Calculated properties

According to r2SCAN shifted to the HSE06 gap, hexagonal LiSr2CuP2 (P-6m2, #187) has a refractive index at long wavelengths of 2.91, an electronic permittivity of 8.46, a refractive index at 589 nm of 3.57, a birefringence at long wavelengths of 0.117, a birefringence at 589 nm of 0.358 and an onset of direct absorption at 1 per μm of 1.88 eV. According to DFT-r2SCAN, tetragonal Sr2MnPt4Ge3 (P-4m2, #115) has a field gradient Vzz (Sr) of 1.33 ×10²¹ V/m², a field gradient's asymmetry (Sr) of 0.37, a quadrupole coupling size (Sr) of 9.84 MHz, a highest NQR line (Sr) of 1.62 MHz, a field gradient Vzz (Mn) of 3.37 ×10²¹ V/m² and a field gradient's asymmetry (Mn) of 0.00. At the DFT-r2SCAN level, orthorhombic Ag5AuZn6 (Cmmm, #65) shows a resistivity times mean free path along worst axis of 9.83 ×10⁻¹⁶ Ω m². According to r2SCAN+rVV10, trigonal RbLi2AcSb2 (P-3m1, #164) has an energy of formation of -0.97 eV/atom.